| compound | case | method | remark | net areal density of Si atoms added per cycle at 400 °C [atoms/nm²] | net areal density of Ti atoms added per cycle at 400 °C [atoms/nm²] |
|---|---|---|---|---|---|
| AB-type thermal ALD process (A = Ti(C6H6)2, B = Si3H8) for TiSi2 on Si-terminated TiSi2(111) in the C54 structure | doses: 10 Pa for 2 s then 100 Pa for 10 s, with 5 s purges | a mean-field microkinetic model on rev-vdW-DF2 (worse than guessing on published processes) | this model missed its lab check; the model has no sink for the precursor's carbon, so any that stays limits growth; saturation is unsure, as dense layers rebuild the surface; no growth of TiSi2, with solid C favoured; that may be false, as this functional puts deposition too far uphill | 0.00 | 0.00 |